crystal & case & functional & remark & result \\
\hline
the fourth intermediate in the aqueous cleavage of the Si-N bond of Si(NH2)2(OH)-NHSiH3 (a cluster model of silicon nitride) by water (helped by H3PO4) & 3 further explicit waters, etchant at 1 mol/L, associative path; at this point: adduct & B3LYP-D4/C-PCM & - & Si-N distance (bond to the leaving group) 1.852 Å \\
amorphous SiBCN with 8% H (modelled as Si28B24N54C8H10) & reaction Si-C + HBr → Si-Br + H-C of one molecule with one Si-C bond, at one 1.93 Å bond picked for a low transition state, with the attacked Si bonded to 3 N and 1 C, and the leaving C to 2 B and 2 Si at angles of 95°, 112° and 129° to the bond & r²SCAN on r²SCAN+rVV10 geometries & not checked against measurements; the glass is a bond-switching model; this glass's gap and easiest reactions may be those of defects & energy of the molecule beside the bond before it reacts (relative to the free gas and the empty glass) -0.20 eV \\
SiH$_{3}$N(CH$_{3}$)$_{2}$ adsorbate on NiSi$_{2}$(111), Si-terminated & - & detailed balance with unit sticking on optB88-vdW//rev-vdW-DF2 & the same calculation in rev-vdW-DF2 missed its lab check on binding energies & log10 of the desorption rate constant in s⁻¹ (200 °C) 8.7; log10 of the desorption rate constant in s⁻¹ (300 °C) 10.3; log10 of the desorption rate constant in s⁻¹ (400 °C) 11.4 \\
bare Cu(111) & reaction [C4H9S]* + Ru(tmm)(CO)3 → [C4H9S]Ru(tmm)(CO)2* + CO (Ru(tmm)(CO)3 = tricarbonyl(trimethylenemethane)ruthenium) at a full inhibitor layer of butanethiol (bound by BuSH → C4H9S* + ½ H2; 6.1 per nm²), 1.48 nm² cell & rev-vdW-DF2//r²SCAN+rVV10 & not checked against measurements; from a constrained structure, not a true saddle & transition-state energy (relative to the separated reactants) 7.51 eV; activation barrier (from the adsorbed state) 7.78 eV \\
the reaction COH* → OH* + C* on Al/Rh-terminated RhAl(110) & - & harmonic transition-state theory on rev-vdW-DF2 & this method missed its lab check on barriers & log10 of the forward rate constant in s⁻¹ (200 °C) 2.6; log10 of the forward rate constant in s⁻¹ (300 °C) 4.3; log10 of the forward rate constant in s⁻¹ (400 °C) 5.6; log10 of the backward rate constant in s⁻¹ (300 °C, per site at unit coverages) 6.6 \\
hexagonal GaN & B-B pair (B$_{\mathrm{Ga}}$–B$_{\mathrm{Ga}}$), charge +1, spin 1/2, about C1 symmetry, nucleus: B with 4 N at 1.60 to 1.66 Å, part of the defect, 1.6 Å from the atom with the most spin & HSE06 hybrid DFT & - & quadrupole coupling eQVzz/h of ¹¹B -0.26 MHz; field-gradient asymmetry η 0.25; net spin on the atom (in its Voronoi cell) -0.012 electrons; net s spin on the atom (in its PAW sphere) -0.005 electrons; net p spin on the atom (in its PAW sphere) -0.015 electrons \\
fluorite CeO$_{2}$ & Mo substitutional on Ce & DD-RSH-CAM & a further charge may be stable & highest stable charge 2 e; lowest stable charge 0.00 e \\
gaseous OsO2⁺ & doublet, cation of: osmium dioxide & ωB97X-D3(BJ) & - & harmonic wavenumber (mode 1 of 3 in ascending order) 263 cm-1; harmonic wavenumber (mode 2 of 3 in ascending order) 1020 cm-1; harmonic wavenumber (mode 3 of 3 in ascending order) 1137 cm-1 \\